DFT results

* PZT 50/50 (#160), Ta at the Ti position, 1 in 4: PET-MAD-S 1.6+D3(BJ) (machine-learned potential) substitution energy E<sub>sub</sub> 0.50 eV
* Mg4IrCu2, (0001) film, about 14 Å thick (on the ordered crystal's own axes), with In for the outermost Mg: vdW-DF-cx average DOS within approximately ±0.2 eV of the Fermi level 0.461 states/eV per atom
* Cu<sub>2</sub>NiIrSc<sub>4</sub> (#166), neutral vacancy on the Cu sublattice, 32-atom cell, from the pure elements: r²SCAN+SOC (remark: doubtful: it includes the strain energy of another functional's geometry) E<sub>f</sub> 0.76 eV
* Ga3NP2 (Imm2), neutral Ga-on-P antisite, 30-atom cell: r²SCAN+D3(BJ) calculated widest gap in the density of states around E<sub>F</sub> 0.447 eV, calculated energy gap between occupied and unoccupied states 0.447 eV
* GeSe2 (I-42d), I substituting for Se, 1 in 32: r2SCAN total spin magnetic moment of the cell 1 μ_B, highest spin moment of any atom 0.112 μ_B
* chromium selenide bromide, S at the Se position in a sheet, 1 in 12: HSE06 calculated widest gap in the density of states around E<sub>F</sub> 1.218 eV, calculated energy gap between occupied and unoccupied states 1.218 eV, total spin magnetic moment of the cell 36 μ_B, highest spin moment of any atom 3.106 μ_B
* GaAl5P6 (R3): GW (G₀W₀@r²SCAN) calculated widest gap in the density of states around E<sub>F</sub> 2.687 eV, calculated energy gap between occupied and unoccupied states 2.687 eV
* BaSi2 (P4332), Mn substituting for Si, 1 in 16: r2SCAN unit-cell edge length a 6.761 Å, avg. dopant–NN distance (3 neighbors) 2.510 Å, relative change in mean atomic volume 0.917 %
* Sr2CN2F2 (P-3m1), (10-11) surface, 9.6 Å film: r2SCAN calculated bandgap energy 3.95 eV
* La3AuAl3Si2 (P-62m): r2SCAN unit-cell edge length a 7.292 Å, lattice parameter c 4.434 Å, D<sub>calc</sub> 6.106 g/cc, mean distance to the closest neighbouring atom 2.890 Å, mean bond length at the Au site for 9-fold coordination 2.865 Å
* (101) SnIr<sub>2</sub>Sc<sub>3</sub> surface (#123), 9.0 Å film: PBEsol average DOS within approximately ±0.2 eV of the Fermi level 0.600 states/eV per atom
* Cd<sub>2</sub>Re<sub>3</sub>Mn<sub>3</sub>Ge<sub>4</sub> (#65): MACE-MPA-0 (machine-learned potential) enthalpy of formation 0.21 eV atom⁻¹
* Co<sub>3</sub>V, (0001)-cut slab, about 14 Å thick, with Fe for the outermost Co: optB88-vdW (remark: doubtful) average DOS within approximately ±0.2 eV of the Fermi level 1.082 states/eV per atom, spin polarization near the Fermi level -7.75 %, highest spin moment of any atom 1.978 μ_B
* AgNiCaGe (#129): PBEsol+DMFT largest paramagnetic-state d-shell local moment at long times 0.074 μ_B, maximum instantaneous local moment of a d shell 0.978 μ_B, ratio of the quasiparticle effective mass to the band mass 1.122
* BeHgS2 (P-4m2): WC calculated widest gap in the density of states around E<sub>F</sub> 1.020 eV, calculated energy gap between occupied and unoccupied states 1.020 eV
* Pt<sub>5</sub>Se<sub>2</sub>S<sub>2</sub> (#7): r2SCAN mean bond length at the Se site for 4-fold coordination 2.485 Å, mean bond length at the S site for 4-fold coordination 2.420 Å
* Ag4ZnIn2 (C2/m), (100) surface, 11.9 Å film: LDA workfunction 4.32 eV
* GaRu<sub>4</sub>Sc<sub>5</sub> (#123): vdW-DF2 average DOS within approximately ±0.2 eV of the Fermi level 0.606 states/eV per atom
* Y3Sb2Te, (10-10) film, about 11 Å thick ({211} on the underlying cubic axes), with Lu for the outermost Y: PBEsol workfunction 4.06 eV
* AlBP2 (Pmn21), Zn substituting for Al, 1 in 8: HSE06 calculated widest gap in the density of states around E<sub>F</sub> 0.674 eV, calculated energy gap between occupied and unoccupied states 0.000 eV
* LiZrPtGa (F-43m), (110) surface, 6.7 Å film: HSE06 calculated bandgap energy 0.00 eV
* (11-20) SnInSc<sub>4</sub>C<sub>2</sub> surface (#187), 8.3 Å film: PBEsol average DOS within approximately ±0.2 eV of the Fermi level 0.555 states/eV per atom
* SnPd<sub>4</sub>Ba<sub>2</sub>Sb<sub>3</sub> (#21): LDA average DOS within approximately ±0.4 eV of the Fermi level 0.534 states/eV per atom
* (10-11) In<sub>2</sub>Ta<sub>3</sub>Se<sub>6</sub> surface (#155), 15.1 Å film: HSE06 calculated bandgap energy 0.00 eV